r2SCAN predicts that Mg3Pd3AgZn2 [P-62m] has an interband imaginary permittivity ε″ at 3 eV of 8.5 and an interband imaginary permittivity ε″ at 5 eV of 5.2.

r2SCAN gives hexagonal close-packed Kr a bandgap (r2SCAN, SOC not included) of 8.07 eV. Experimentally, Kr (solid) has a band gap of 11.6 eV (ionization to conduction band bottom).

r2SCAN predicts that tetragonal La$_2$YMg [#99] has an enthalpy of formation of -0.05 eV atom⁻¹.

r2SCAN predicts that monoclinic Tl$_3$Cr$_2$HfSe$_6$ [#12] has a DOS at the Fermi level of 0.20 per eV per atom.

r2SCAN predicts that Al4AgIrY2 [Amm2, #38] has a number of electrons in occupied 4d states per Y atom of 2.1, a barycentre of the filled part of the Y 4d band referenced to the Fermi energy of -2.25 eV, a number of electrons in occupied 5d states per Ir atom of 8.2, a barycentre of the filled part of the Ir 5d band referenced to the Fermi energy of -2.90 eV, a number of electrons in occupied 4d states per Ag atom of 9.6 and a barycentre of the filled part of the Ag 4d band referenced to the Fermi energy of -6.06 eV.

r2SCAN gives trigonal MgHf$_2$P$_3$ [#164] a modulus of elasticity in shear of 71.8 GPa, an E-modulus of 177 GPa, a Poisson ratio of 0.24, a ρ$_{calc}$ of 7.15 g/cm³, an incompressibility K of 112 GPa and a universal anisotropy index A^U of 0.24.

r²SCAN shifted to the HSE06 gap gives monoclinic LiTlSnF$_4$ [#11] a zero-frequency electronic refractive index of 1.84, an optical permittivity ε$_{opt}$ of 3.37, a refractive index at a wavelength of 589 nm of 1.90, a long-wavelength refractive-index anisotropy of 0.120, a birefringence value (Δn) at λ = 589 nm of 0.177 and an Abbe number of 16.

r2SCAN gives hexagonal Er$_5$Pt$_3$ [#193] a number of electrons in occupied 5d states per Er atom of 2.1, a barycentre of the filled part of the Er 5d band referenced to the Fermi energy of -2.49 eV, a number of electrons in occupied 5d states per Pt atom of 9.0 and a barycentre of the filled part of the Pt 5d band referenced to the Fermi energy of -3.84 eV.